Calculated properties

Calculations on the dissociation of adsorbed NH2NH into adsorbed NH2N and H on Mo(111) with RPBE//rev-vdW-DF2 (remark: not checked against measurements) yield a surface reaction energy ΔE, each adsorbate in its own cell of -0.13 eV.
With transition-state theory on ωB97M-V//r²SCAN+rVV10, we obtain for the reaction O-H* + Ru(EtCp)2 → O-Ru(EtCp)* + EtCpH (Ru(EtCp)2 = bis(ethylcyclopentadienyl)ruthenium) at a full inhibitor layer of (dimethylamino)trimethylsilane (bound by SiMe3(NMe2) + H* → SiC3H9* + C2H7N; 3.0 per nm²) on hydroxylated monoclinic ZrO2(-111), with 4.5 bridging OH per nm² (1.33 nm² cell, gas at 10 Pa) (remark: not checked against measurements; from a constrained structure, not a true saddle; the final products' energy is unknown; with estimated vibrations) a log10 of the net rate per site in s⁻¹ at 150 °C, ignoring competing reactions of -69.4, a log10 of the net rate per site in s⁻¹ at 250 °C, ignoring competing reactions of -56.5 and a log10 of the net rate per site in s⁻¹ at 350 °C, ignoring competing reactions of -47.7.
With r²SCAN+rVV10 on rescaled rev-vdW-DF2 geometries, we obtain for Cu in place of one Co atom 3.8 Å below the Si-terminated CoSi2(111) surface (remark: the same calculation in rev-vdW-DF2 missed its lab check on pure metals; the thin clean slab is slightly more stable with its upper planes slid) an E_f(Cu_Co) vs. solid Cu and FM bulk Co of 1.17 eV.
Calculations on an N dangling bond (backed by two Ga and one Al) near the interface of Al2O3 on Al0.25Ga0.75N(0001) (1.1 Å into the Al0.25Ga0.75N from interface 2, the N face, (000-1), of Al0.25Ga0.75N against Al2O3, total charge 0, reaction: N• + H2 → N-H + H) with HSE (remark: one path at one site in one model; a doubtful saddle; no saddle lies above both ends; not checked against measurements) yield an energy of the transition state with respect to the neutral dangling bond plus free H2 of 0.85 eV.
Calculations on a rhombohedrally stacked H-MoTe2 bilayer (AbA/BcB from bottom to top) (sites lettered from the bottom, anions in capitals, doped by two symmetric gates, carriers at 300 K, atoms held fixed) with r²SCAN+rVV10 (remark: not checked against measurements) yield a proportion of carriers residing in layer 1 from the bottom for a total sheet hole density of 3×10¹³ cm⁻² of 0.42, a proportion of carriers residing in layer 2 from the bottom for a total sheet hole density of 3×10¹³ cm⁻² of 0.58, a proportion of carriers residing in layer 1 from the bottom for a total sheet hole density of 1×10¹³ cm⁻² of 0.34, a proportion of carriers residing in layer 2 from the bottom for a total sheet hole density of 1×10¹³ cm⁻² of 0.66, a proportion of carriers residing in layer 1 from the bottom for a total sheet hole density of 0.3×10¹³ cm⁻² of 0.27 and a proportion of carriers residing in layer 2 from the bottom for a total sheet hole density of 0.3×10¹³ cm⁻² of 0.73.
Calculations on H2O adsorbed on a full inhibitor layer of trichloro(propyl)silane (bound by Si(nPr)Cl3 + H* → SiC3H7Cl2* + HCl; 2.5 per nm²) on amorphous HfO2 with 6.7 OH per nm² (1.19 nm² cell) with r²SCAN+rVV10 (remark: one patch of a glass that a learned potential made) yield a nearest-neighbour distance from the molecule's O to surface Hf of 2.32 angstrom, a nearest-neighbour distance from the molecule's H to surface Cl of 2.19 angstrom and a sum of the Bader net atomic charges over the adsorbed molecule of 0.02 e.
With CCSD(T)//ωB97X-D3(BJ), we obtain for the InBr2⁺ + F + 2e⁻ channel in electron ionization of gaseous InFBr2 (remark: not checked against measurements) a 0 K thermochemical threshold energy of 12.33 eV.
Calculations on an O atom (bonded to 3 Ga; 2.88 Å from the defect) at an O vacancy (charge 0; the missing O was bonded to 3 Ga; nearest metals Ga at 1.5 Å, Ga at 1.6 Å, Ga at 2.2 Å, Ga at 3.4 Å and Ga at 3.5 Å) in Ga2O3 with an amorphous structure with HSE06 on r²SCAN geometries (remark: such values missed their lab check; a learned potential made the glass) yield a ¹⁷O C_Q of 6.11 MHz.
With r²SCAN-D4/SMD//B3LYP-D4, we obtain for F⁻ attack on a Si(OH)3-OSi(OH)3 cluster representing SiO2 with Si–O bond rupture in aqueous medium (no further explicit waters, etchant at 1 mol/L, associative path) (remark: this method missed its lab check; the change with temperature is unreliable; with so few waters the separated reactants lie too high, so the etchant seems too reactive) a per-bond log10 TST rate (rate in s⁻¹) for 1 M etchant at T = 80 °C of 6.3.
Calculations on O interstitial in low-density amorphous InGaZnO4 (5.53 g/cm³) (at a site where it rests at charge 0 as a peroxide ion, with O bonded to Zn at 1.96 Å, In at 2.13 Å, and O bonded to In at 2.18 Å, In at 2.24 Å, In at 2.33 Å) with HSE06 (relaxed in HSE06) (remark: a learned potential made the glass; not checked against measurements, and a related check on crystals missed; one site in one model; includes a lasting rearrangement of the glass) yield an effective two-electron correlation energy (U_eff) of -1.14 eV.
With HSE06 ΔSCF, we obtain for an O atom (bonded to 2 Si at 1.63 to 1.65 Å with an angle of 122°; 5.6 Å into the amorphous SiO2 from the interface) in a stack of SiO2/Si(001) structure after nitridation (remark: atoms' shifts narrowly missed their lab check; one small model of the interface) an O 1s binding energy shift relative to the average inside the amorphous SiO2 of -0.03 eV.
Calculations on the reaction FC6H4NH2 → C6H5FN* + H* (by N-H scission) on clean Ru(0001) (1.01 nm² cell, gas at 10 Pa) with transition-state theory on optB88-vdW//r²SCAN+rVV10 (remark: r2SCAN+rVV10 missed its lab check on sticking probabilities; with estimated vibrations) yield a lg(k/s⁻¹) for the reaction starting from the adsorbed state, 250 °C of 5.5.
With HISS, we obtain for hydrogen interstitial (H_i) in a-In-Ga-Zn-O with In:Ga:Zn = 5:1:3 (168-atom sample no. 3, Fermi level at the conduction band minimum, against ½H2) (remark: a learned potential made the glass; the activation energy is too high, to judge by measurements) a combined formation (lowest) and long-range migration energy, E_f + Eb, in the +1 charge state of 0.42 eV.
Calculations on germanium-doped ZrO2 in the polar Pca2_1 phase, Ge on 6.25% of cation sites ((001) film at -3% biaxial strain, one quasi-random Zr30Ge2O64 cell, lowest unconstrained path found for polarization reversal in 32 formula units) with LDA (remark: not checked against measurements; the path passes a structure below both polar states) yield a ΔEsw (switching barrier) of 6.0 meV per formula unit.
With scalar-relativistic r²SCAN, we obtain for an isolated neutral C–N atom pair (lowest electronic state found, spin-unrestricted) a ⟨S²⟩ at 0.05 Å of 0.77, a ⟨S²⟩ at 0.07 Å of 0.78, a ⟨S²⟩ at 0.1 Å of 0.76, a ⟨S²⟩ at 0.125 Å of 0.75, a ⟨S²⟩ at 0.15 Å of 0.75 and a ⟨S²⟩ at 0.2 Å of 0.75.
With ωB97X-D3(BJ), we obtain for the transition state of the gas-phase abstraction Rh(cod)Cp + H → Rh(cyclo[CH2CH2CHCHCH2CHCHCH])Cp + H2 (doublet path; cod: 1,5-cyclooctadiene) a C···H separation in the bond undergoing cleavage of 1.28 angstrom, a MBO(C–H) for the breaking bond of 0.56, a length of the forming H–H bond of 1.02 angstrom and a Mayer bond order (MBO) of the H–H bond being formed of 0.41.